Computed values

detachment of the CCHCHCHCHCH ring from Mo(cyclo[CCHCHCHCHCH])* on Mo(321), with both the ring and Mo remaining adsorbed was studied in harmonic transition-state theory on r2SCAN+rVV10//rev-vdW-DF2 (remark: the same calculation in rev-vdW-DF2 missed its lab check on barriers; the barrier may be far too high, as the path may not begin at the reactant's lowest pose), where its log10 of the forward rate constant in s⁻¹ at 200 °C equals -2.2, its log10 of the forward rate constant in s⁻¹ at 300 °C equals 0.3, its log10 of the forward rate constant in s⁻¹ at 400 °C equals 2.2 and its log10 of the reverse rate coefficient in s⁻¹ per surface site at 300 °C, for unit coverages of the reacting species equals 3.3.
Within LAK + Boltzmann transport with a constant mean free path, Cu4Hf3Si2 (#189) (relaxed using the r2SCAN functional) (remark: the same calculation in r2SCAN missed its lab check; the mean Hall coefficient's sign depends on the scattering that is assumed) is found to have an ordinary Hall effect (OHE) coefficient in a weak a-axis magnetic field at 295 K (negative for electrons) of -4.61 ×10⁻¹⁰ m³/C, an initial slope dρ_H/dB of the ordinary Hall resistivity at 295 K for B ∥ c (negative if electron-like) of 8.34 ×10⁻¹⁰ m³/C and an orientationally averaged weak-field ordinary Hall coefficient at 295 K of -0.293 ×10⁻¹⁰ m³/C.
A random distribution of Cr on the Si sublattice of Cr3Si (#223) (concentration 25% on the silicon sublattice, 6.2 per 100 sites overall) was studied in DFT-PBEsol, where its typical Si–Si NN distance equals 3.86 Å, its typical nearest-neighbor distance from Si to Cr equals 2.49 Å and its typical Cr–Cr NN distance equals 2.23 Å.
Within B2GP-PLYP-D3(BJ)//ωB97X-D3(BJ), the process CrO2Br2(g) + e⁻ → CrOBr2(g) + O⁺(g) + 2e⁻ (remark: not checked against measurements; the double hybrid and the other functionals disagree; spin-contaminated) is found to have a 0 K thermochemical limit for the reaction of 19.71 eV.
the gas-phase dissociative electron attachment e⁻ + RuF(CO)4 → Ru(CO)4⁻ + F was studied in B2GP-PLYP-D3(BJ)//ωB97X-D3(BJ) (remark: not checked against measurements), where its 0 K thermochemical limit for the reaction equals 1.24 eV.
Within r2SCAN-D4/SMD//B3LYP-D4, the aqueous cleavage of the Ge-O bond of GeH2(SiH3)-OH (a cluster model of SiGe) by HCl (3 further explicit waters, etchant at 1 mol/L, its parts already together, associative path) (remark: this method missed its lab check) is found to have a ΔG(separated reactants → reactant complex) at 25 °C of 9.4 kJ/mol, a Gibbs free energy of the first transition state (Ge-Cl bond formation and 2 H transfers) relative to the separated reactants at 25 °C of 23.1 kJ/mol, a relative Gibbs energy of the intermediate adduct (25 °C, separated reactants taken as zero) of 2.7 kJ/mol and a ΔG(separated reactants → product complex) at 25 °C of 0.5 kJ/mol.
Within ωB97M-V/SMD//B3LYP-D4 with no outer waters and a literature proton hydration energy, [Co(C3H4N2)(H2O)5]²⁺(aq) ⇌ [Co(C3H4N2)(OH)(H2O)4]⁺(aq) + H⁺(aq) (ligand, in any protonation state: pyrazole) (remark: this method missed its lab check; the method's mean absolute error on like measurements is 4.1 log units) is found to have an acid dissociation constant (pKa) at 25 °C of 8.3 and a standard Gibbs free energy of reaction at 25 °C of 47.6 kJ/mol.
the gas-phase dissociative ionization e⁻ + AlMe2(tBu) → AlMe2 + tBu⁺ + 2 e⁻ was studied in r2SCAN-D4//ωB97X-D3(BJ) (remark: not checked against measurements), where its 0 K thermochemical limit for the reaction equals 9.37 eV.